According to optB88-vdW//rev-vdW-DF2, the reaction chd* → cyclo[CH2CHCHCHCHCH]* + H* on Mo(110) precovered with 10.7 H per nm² (1.12 nm² cell, chd: 1,3-cyclohexadiene) (remark: the same calculation in rev-vdW-DF2 missed its lab check on clean surfaces' barriers) has an ETS − EIS, with the adsorbed reactant as initial state of 0.24 eV and an ETS(covered) − ETS(clean), both relative to the gas phase of 0.30 eV. According to r2SCAN+rVV10//rev-vdW-DF2, SiH2Cl2* on ScSi(010) (Sc/Si termination, cell with c < a < b) (remark: the same calculation in rev-vdW-DF2 missed its lab check; some starts fell apart, so it may be short-lived) has a ΔE_ads (negative for stable adsorption) of -2.38 eV and a ΔEf (vs. HCl(g), SiH4(g), H2(g)) of -4.04 eV. At the transition-state theory on rev-vdW-DF2//r2SCAN+rVV10 level, the ligand transfer O* + CCl4 → O-CCl3* + Cl*, which hands Cl to a top Al atom (originally bonded to 3 O) on adsorbate-free amorphous Al2O3 (A = 1.11 nm² per surface cell) (remark: not checked against measurements; one patch of a glass that a learned potential made) shows a log10 r (r in s⁻¹ per free site) from the gas phase at 1 Torr, 150 °C of 2.3, a log10 r (r in s⁻¹ per free site) from the gas phase at 1 Torr, 250 °C of 2.2, a log10 r (r in s⁻¹ per free site) from the gas phase at 1 Torr, 350 °C of 2.2, a log10(k/s⁻¹) from the adsorbed state at 150 °C of 7.3, a log10(k/s⁻¹) from the adsorbed state at 250 °C of 8.3 and a log10(k/s⁻¹) from the adsorbed state at 350 °C of 9.0. According to r²SCAN, the polar Pca2₁ phase of HfO2 with 6.25 cat.% Y and 6.25 cat.% Ta ((001) layer strained biaxially by 0%, random alloy modelled by a single Hf28Y2Ta2O64 SQS, no domain walls, long axis as 1 and polarization direction as 3, fluorite taken as the nonpolar reference) (remark: not checked against measurements) has a d33,f (clamped film, out-of-plane) of -3.32 pm/V. At the HSE06+D3(BJ) + transition-state theory with a kT/h prefactor level, an O vacancy near the interface of amorphous SiO2 on monolayer MoS2 (2.5 Å into the amorphous SiO2 from interface 1, total charge 0, reaction: Si-Si + H2O → Si-OH + H-Si) (remark: one path at one site in one model; not checked against measurements) shows a log10 of the backward rate constant in s⁻¹, including ZPE correction, at 125 °C of -28.3 and a log10 of the backward rate constant in s⁻¹, including ZPE correction, at 400 °C of -11.2. According to HSE06+D3(BJ)//r2SCAN+rVV10, Ti2 supported on 4H-SiC(0001) with one H bonded to every surface Si atom (lowest-energy configuration found, surface reaction allowed) (remark: the same calculation in r2SCAN+rVV10 missed its lab check; it reacts with the surface, and a lower structure may well be missing) has an average adatom–adatom binding energy per atom of the cluster, isolated-adatom reference (positive = attractive) of 1.67 eV and an average binding energy per atom of the supported cluster, free-atom reference (positive = bound) of 3.12 eV. According to GGA-PBEsol, the band of the bend of OH bonded to Hf (mixed with the bend of OH bonded to two Hf; the lower in wavenumber of 2 such; one mode per cell) on a-HfO2 (6.7 OH/nm²) (A_cell = 1.2 nm²) (remark: such values missed their lab check in r2SCAN+rVV10; one small patch, and a learned potential made the glass) has a harmonic frequency of 525 cm^-1. At the LC-ωPBE-D3(BJ)/SMD//B3LYP-D4 level, the aqueous oxidation of the Si-Si bond of Si(SiH3)(CH3)(OH)-SiH3 (a cluster model of silicon with carbon) by H2O2 (explicit solvation by 3 extra waters, 1 molar etchant, oxidation in more than one elementary step) (remark: this method missed its lab check) shows a free energy of the pre-reaction complex with respect to the isolated reactants at 25 °C of 25.3 kJ/mol, a ΔG‡(TS1) relative to separated reactants (Si–O formation + 2 H transfers, 25 °C) of 107.7 kJ/mol, a Gibbs free energy of the intermediate (adduct) relative to the separated reactants at 25 °C of 107.4 kJ/mol, a G(TS2) − G(separated reactants) at 25 °C (TS2: Si–O formation, Si–Si and O–O cleavage, 2 H transfers) of 142.1 kJ/mol and a Gibbs free energy of the product complex relative to the separated reactants at 25 °C of -504.1 kJ/mol. According to r2SCAN+rVV10, one Zn atom on free-standing monolayer 1H-MoSe2 with two neighbouring empty Se columns (where it lands) has a q_Bader(Zn) of 0.28 e, a Hirshfeld atomic spin moment, Zn of 0.00 Bohr magnetons, a M_tot of 0 Bohr magnetons, a shortest zinc–selenium distance of 2.44 angstrom and a shortest zinc–molybdenum distance of 2.46 angstrom. According to B2GP-PLYP-D3(BJ)//ωB97X-D3(BJ), the gas-phase ion-pair dissociation e⁻ + SiOF → SiF⁺ + O⁻ + e⁻ (remark: not checked against measurements) has an Eth (thermochemical, 0 K) of 11.61 eV. At the r2SCAN with semicore states level, a Zn atom (bonded to 4 O at 1.93 to 2.02 Å) (the higher in coupling of 2 such) in InGaZnO4 in a low-density amorphous state at 5.24 g/cm³ (pristine, quenched model 8) (remark: such values missed their lab check; a learned potential made the glass) shows a QCC C_Q for Zn-67 of -18.2 MHz. According to r2SCAN with semicore states, a Ga atom (bonded to 5 O at 1.89 to 2.01 Å) in Ga-Zn-O in the amorphous phase (Ga:Zn at. ratio 1:1) (pristine, quenched model 2) (remark: such values missed their lab check; a learned potential made the glass) has a NQCC C_Q for Ga-71 of 25.1 MHz. According to r2SCAN+rVV10, the polar Pca2₁ phase of HfO2 with 6.25 cat.% Al and compensating vacancies on 1.56% of O sites ((001) thin film under 0% biaxial strain, one quasirandom Hf30Al2O63 supercell) has an average Born effective charge of Al of 3.35 e, an average Born effective charge of Hf of 5.15 e and an average Born effective charge of O of -2.56 e. According to r²SCAN, the Σ43 (761)[-111] symmetric tilt grain boundary in bcc W has a largest cavity radius, center to nearest nucleus of 2.04 angstrom. At the HISS level, near-interfacial V_O in an amorphous SiO2/InGaZnO4 bilayer, both layers amorphous (interface 2, depth 5.3 Å into a-InGaZnO4, CN(In) = 2, CN(Zn) = 2, Fermi energy at the a-InGaZnO4 VBM, molecular O2 as reference) (remark: one site in one model; not checked against measurements) shows an E^f (q = 0) of 3.88 eV. According to ωB97M-V//PBE0-D3(BJ), the gas-phase reaction Hf(tBu)(OMe)3 → HfH(OMe)3 + Me2C=CH2 (remark: not checked against measurements) has an enthalpy of reaction at 298 K of 88.3 kJ/mol, a ΔrG (298 K, 1 bar) of 39 kJ/mol, a ΔrG (500 K, 1 bar) of 2 kJ/mol and a ΔrG (700 K, 1 bar) of -34 kJ/mol. According to ωB97M-V//ωB97X-D3(BJ), non-resonant production of the Fe⁺/O⁻ ion pair by electron impact on gaseous FeO (remark: not checked against measurements; the double hybrid and the other functionals disagree; a ground state's spin is unsure) has an Eth (thermochemical, 0 K) of 10.41 eV. According to r2SCAN on r2SCAN+rVV10 geometries, an unsupported 8-cation-layer ZrO2 (112) slab cleaved from the tetragonal P42/nmc phase (hkl in the 3.6 × 3.6 × 5.2 Å cell setting, 3 HCl/37 Å² adsorbed on each face) (remark: not checked against measurements; it may have no barrier to the lower form; only metastable) has a surface energy γ (mean of both faces, relative to the crystal and free HCl at 0 K) of -0.4 J/m2, a relative energy ΔE taking the bulk m-phase (P21/c) and isolated HCl at 0 K as zero of -33.5 meV per cation and an adsorption energy per HCl relative to the bare film (negative if favorable) of -1.619 eV. At the r²SCAN level, H trapped at a vacancy of Nb in NbN (P-6m2) (H next to 2 Nb and 4 N) shows an energy quantum of the softest of the three localised hydrogen vibrations with the host held fixed of 112 meV, a second-lowest of the three local vibrational mode energies of H (host atoms fixed) of 181 meV and an energy of the highest of the three local vibrational modes of H in a frozen host lattice of 213 meV. According to LAK, interstitial O in a stack of orthorhombic Hf0.5Zr0.5O2 between TiN(111) electrodes (2.6 Å inside the electrode from interface 1, 6.3×10¹³ per cm²) (remark: one site in one model; only metastable here; far spins add noise; not checked against measurements) has a formation energy with EF at the electrode Fermi level, relative to O2 molecules of 1.50 eV. According to PBEsol ΔSCF on r2SCAN+rVV10 geometries, a surface Si atom (bonded to 3 Si, and to O of the adsorbate; level with the adsorbate-free surface's top heavy atom) beside reacted hexafluoroacetylacetone (enol) (turned into C5H3F6O2 (with H from the slab, on Si)) on H-terminated Si(111) (one H per top-layer Si atom) (adsorption density 0.87 nm⁻²) (remark: its lab check passed, but had no case like this; other products may be lower) has an EB(Si 2p3/2) (adsorbate-free surface E_vac = 0, calibrated to one experimental line) of 104.98 eV and a Si 2p3/2 binding energy shift relative to the substrate peak of 0.85 eV. According to r2SCAN+rVV10, the etch step (*Ge)(*GeH)(*Si)Si(OH) + HF(g) → (*Ge)(*GeH)SiF(OH) + *SiH (HF breaking the Si-Si back bond) on Si0.5Ge0.5(100), with OH on each dimer's Si and H on its Ge, on alternate sides of the row (at the Si that starts bonded to O at 1.66, Si at 2.36, Ge at 2.40 and Ge at 2.47 Å, whose 2.36 Å bond breaks, 1.22 nm² cell) (remark: one random arrangement of the alloy) has a d(Si–F) of the new bond in the product of 1.61 angstrom and a d(Si–H) of the new bond in the product of 1.49 angstrom. According to r2SCAN+rVV10//rev-vdW-DF2, Mo(CO)6 adsorbed on the Cl-precovered (2.4 nm⁻²), Si-terminated (112) surface of tetragonal MoSi2 (lateral cell area: 1.65 nm²) (remark: the same calculation in rev-vdW-DF2 missed its lab check on clean surfaces; an adsorbed state may be short-lived; it binds differently on the clean surface) has a weakening of adsorption relative to the clean surface (positive if weaker) of 0.02 eV. At the HISS level, a near-interfacial V_Si center in a SiO2-on-Si(110) stack (Δz = 2.9 Å into Si from interface 1, site with coordination 4 (all Si)) (remark: one site in one model; shallow levels aren't counted; a nearby site is lower; a lower state of another sort isn't counted) shows a most stable defect charge state with the Fermi energy at the top of the silicon valence band of 1 e and a stable charge q with the Fermi energy at the bottom of the Si conduction band of -1 e. According to r2SCAN+rVV10, Al0.67Sc0.33N (wurtzite), Mg content 2.08% and Ti content 2.08% of cation sites (unstressed, one Al30Sc16TiMgN48 SQS, uniform polarity inversion across the flat-layer hexagonal state) has a volume per cation site (TS) of 22.18 Å^3, a c/a ratio in the transition-state geometry of 1.298 and a calculated electronic band gap (at the transition state) of 2.0 eV. At the ωB97M-V//ωB97X-D3(BJ) level, the gas-phase dissociative ionization e⁻ + Si(OMe) → Si⁺ + OCH3 + 2 e⁻ (remark: not checked against measurements) shows an Eth (thermochemical, 0 K) of 12.44 eV. At the r2SCAN+rVV10 level, the reaction Ni* + Cl* + CH3SH(g) → Ni(SCH3)* + HCl(g) at a top Ni atom (originally bonded to 5 Cl) on (10-14) surface of NiCl2 (A = 1.44 nm² per surface cell) (remark: not checked against measurements) shows a ΔE_uptake of the ligand of 0.02 eV. According to RPBE, Si impurity at the Σ5 (210)[001] symmetric tilt grain boundary in face-centered cubic Rh (one segregated atom for every 0.81 nm² of boundary) (remark: only its sign in r2SCAN was checked against measurements) has a Δ(2γ_int) per solute atom in the Rice-Wang model, solute in the as-cleaved position (negative = embrittling) of 0.26 eV. According to optB88-vdW//rev-vdW-DF2, CH3OH adsorbed on Ni/Si-terminated NiSi(010) (axes b < a < c) (remark: the same calculation in rev-vdW-DF2 missed its lab check on binding energies) has an adsorption free energy in the harmonic approximation at 200 °C and 10 Pa of 0.33 eV, an adsorption free energy in the harmonic approximation at 300 °C and 10 Pa of 0.57 eV and an adsorption free energy in the harmonic approximation at 400 °C and 10 Pa of 0.80 eV. At the HSE06 on r2SCAN geometries level, an O atom (bonded to 1 In and 2 Ga at 1.93 to 2.05 Å) in In-Ga-O in the amorphous phase (In:Ga at. ratio 2:1) (pristine, quenched model 2) (remark: such values missed their lab check; a learned potential made the glass) shows an oxygen-17 quadrupolar coupling C_Q of 5.99 MHz. According to rev-vdW-DF2, CCHCHCHC* + O* -> CCHCCHC* + OH* on Co (0001) (remark: this method missed its lab check) has a barrier height from the separately adsorbed reactants of 1.78 eV. According to ωB97M-V//ωB97X-D3(BJ), the gas-phase reaction e + SiFClBrI → SiClBrI + F⁺ + 2e (remark: not checked against measurements) has an Eth (thermochemical, 0 K) of 23.84 eV.